First-principles data

| compound | system | functional | remark | κ⊥ (static, perpendicular to c, fixed strain) | c-axis static dielectric constant, strain-clamped |
|---|---|---|---|---|---|
| Sr-Zr co-doped wurtzite AlN with 25% Sr and 25% Zr on the cation sites | 0 GPa, Al₂₄Sr₁₂Zr₁₂N₄₈ quasirandom supercell, single configuration | HSE | - | 12.43 | 15.85 |
| wurtzite GaN with Li on 2.08% of the cation sites and Ti on 4.17% of the cation sites | stress-free, one quasi-random Ga45Ti2LiN48 cell | r²SCAN | not checked against measurements | 10.03 | 11.27 |
| gallium-doped wurtzite Al₀.₇₅Sc₀.₂₅N (8.33% of cation sites) | (0001) film, -1% epitaxial strain, one Al₃₂Sc₁₂Ga₄N₄₈ SQS supercell | r²SCAN | not checked against measurements | 9.10 | 11.47 |
| wurtzite AlN with Be on 16.7% of the cation sites and Ti on 16.7% of the cation sites | stress-free, one quasi-random Al32Be8Ti8N48 cell | GGA-PBEsol | - | 10.78 | 14.97 |
| wurtzite Al₀.₆₇Sc₀.₃₃N with Si on 8.33% of the cation sites and C on 8.33% of the anion sites | 0 GPa, Al₂₈Sc₁₆Si₄C₄N₄₄ quasirandom supercell, single configuration | HSE | - | 9.69 | 14.35 |
| wurtzite Al0.75Sc0.25N with La on 16.7% of the cation sites | (0001) film at +3% biaxial strain, one quasi-random Al28Sc12La8N48 cell | r²SCAN | not checked against measurements | 13.51 | 17.42 |
| wurtzite Al₀.₇₅Sc₀.₂₅N with Hf on 4.17% of the cation sites and C on 4.17% of the anion sites | 0 GPa, Al₃₄Sc₁₂Hf₂C₂N₄₆ quasirandom supercell, single configuration | GGA-PBEsol | - | 9.92 | 14.68 |
| boron-doped wurtzite GaN (16.7% of cation sites) | (0001) film, -1% epitaxial strain, one Ga₄₀B₈N₄₈ SQS supercell | r²SCAN | not checked against measurements | 9.64 | 11.58 |
| indium-doped wurtzite Al₀.₈₃Sc₀.₁₇N (2.08% of cation sites) | 0 GPa, Al₃₉Sc₈InN₄₈ quasirandom supercell, single configuration | LDA | - | 9.03 | 11.32 |
| Sr-Ti co-doped wurtzite AlN with 4.17% Sr and 4.17% Ti on the cation sites | 0 GPa, Al₄₄Sr₂Ti₂N₄₈ quasirandom supercell, single configuration | HSE | - | 8.41 | 10.70 |
| wurtzite AlN with Sc on 8.33% of the cation sites | (0001) film at +2% biaxial strain, one quasi-random Al44Sc4N48 cell | r²SCAN | not checked against measurements | 8.56 | 10.63 |
| lanthanum-doped wurtzite Ga₀.₇₅Sc₀.₂₅N (2.08% of cation sites) | 0 GPa, Ga₃₅Sc₁₂LaN₄₈ quasirandom supercell, single configuration | LDA | not checked against measurements | 11.10 | 13.50 |